Calculated properties

Within HSE06+SOC, the interface of InAlAs (In fraction 0.375) with GaAsSb (Sb fraction 0.4375), (001) orientation, at the in-plane lattice constant of InP is found to have a conduction-band offset (second layer minus the first layer) of -0.250 eV, a valence-band offset (first layer minus the second layer) of -0.670 eV, a theoretical bandgap of the first layer of 1.61 eV and a theoretical bandgap of the second layer of 0.690 eV.
Within r²SCAN+rVV10, Ti2GaN(0001) [P6_3/mmc] grown on SiO2(001) [P4_12_12] is found to have a shortest interfacial contact distance of 2.02 angstrom.
Within r²SCAN+rVV10 with HSE06 band edges, the KCuO2(010) [Cmcm]/CaI2(0001) [P-3m1] interface is found to have a valence-band offset (film minus the substrate) of 2.05 eV and a conduction-band offset (film minus the substrate) of 0.711 eV.
Within r²SCAN+rVV10 with HSE06 band edges, a film of YSi2(10-10) [P6/mmm] on BaZrN2(001) [P4/nmm] (remark: this method failed a lab check: a barrier's change between two metals on one substrate) is found to have a ΦBn of 0.00776 eV and a ΦBp of 1.98 eV.
the BeO(0001)A [P6_3mc]/SnSe(100) [Pnma] interface was studied in r²SCAN+rVV10 with HSE06 band edges, where its valence-band offset (film minus the substrate) equals -3.82 eV and its conduction-band offset (film minus the substrate) equals 4.80 eV.
Within r²SCAN+rVV10, BN(0001) [P6_3/mmc] grown on BaAu2P4(001) [Fddd], coincidence cell 2 is found to have a shortest interfacial contact distance of 3.28 angstrom.
NiSi(001) [Pnma] grown on MoS2(0001) [R3m] was studied in r²SCAN+rVV10, where its shortest interfacial contact distance equals 2.26 angstrom and its dipole potential step across the interface equals -0.161 eV.
the Co(0001)/SnO2-terminated cubic perovskite-type BaSnO3(001) interface was studied in r²SCAN+rVV10, where its interface spacing equals 1.87 angstrom.
Within r²SCAN+rVV10 with HSE06 band edges, the SrTiN2(001) [P4/nmm]/CdS(100) [F-43m] interface is found to have a valence-band offset (film minus the substrate) of 1.35 eV and a conduction-band offset (film minus the substrate) of 1.16 eV.
Within DFT-r2SCAN, Mo on top of InGaAs2(110) is found to have an interfacial energy of 1.34 J/m².
Within DFT-r2SCAN, triclinic Hf3SnO8 (P-1, triclinic) is found to have a modulus of rigidity (G) of 84 GPa and an elastic modulus of 221 GPa.
a film of SrHg(110) [Pm-3m] on CaSnO3(001) [Pnma] was studied in r²SCAN+rVV10 with HSE06 band edges (remark: this method failed a lab check: a barrier's change between two metals on one substrate), where its ΦBn equals 0.704 eV and its ΦBp equals 3.50 eV.
BiGaO3(001) [Pcca] grown on BaAu2P4(001) [Fddd] was studied in r²SCAN+rVV10, where its shortest interfacial contact distance equals 1.60 angstrom.
the a-Hf2Nb2O9/4H-SiC heterojunction was studied in dielectric-dependent PBE0 (remark: a learned potential made the glass), where its theoretical Eg (insulator) equals 5.49 eV.
LaSi on Ge(110) was studied in r²SCAN with HSE06 band edges, where its ΦBn equals 0.594 eV and its ΦBp equals 0.0588 eV.
Within r²SCAN+rVV10, Hf2N2S(01-11) [P-3m1] grown on CuInSe2(101) [I-42d] is found to have a work per unit area to separate the interface into two free surfaces of 0.578 J/m², a shortest interfacial contact distance of 1.92 angstrom and a dipole potential step across the interface of -0.259 eV.
Within r²SCAN+rVV10, SrMg2N2(0001) [P-3m1] grown on BP(111)A [F-43m], coincidence cell 3 is found to have a work per unit area to separate the interface into two free surfaces of 1.99 J/m², a shortest interfacial contact distance of 1.42 angstrom and a dipole potential step across the interface of -2.73 eV.
MgBr2 on BiOI was studied in HSE06 with r²SCAN's spin-orbit shift, where its theoretical bandgap of the bottom layer equals 2.01 eV and its theoretical bandgap of the top layer equals 5.90 eV.
Within DFT-r2SCAN, orthorhombic Mg2ScO3 (Immm, orthorhombic) is found to have an atomic volume of 10.1 Å³ per atom.
the SiS2(010) [Ibam]/BiS2(10-1) [C2/m] interface was studied in r²SCAN+rVV10 with HSE06 band edges, where its valence-band offset (film minus the substrate) equals -1.19 eV and its conduction-band offset (film minus the substrate) equals 1.26 eV.
Within r²SCAN with HSE06 band edges, Cr3Ge on top of Ge(110) is found to have a ΦBn of 0.530 eV and a ΦBp of 0.123 eV.
Within PBE0, tetragonal zirconium germanate (ZrGeO4) (I4_1/a, tetragonal) is found to have a theoretical lowest direct bandgap of 6.74 eV, a density of 6.07 g/cm³ and an E_compound − E_competing phases of -16 meV per atom.
the CuZn(110)/scheelite-type PbWO4(101) interface was studied in r²SCAN+rVV10 (remark: this method failed a lab check: a work of adhesion's change between two substrates), where its reversible work per unit area to separate the interface into two free surfaces equals 0.460 J/m², its Wad (capped at 2γ_metal) equals 0.465 J/m² and its wetting angle θ equals 135 °.
Within DFT-r2SCAN, monoclinic Hf2NiGa3 (Cm, monoclinic) is found to have a formation energy of -0.57 eV per atom.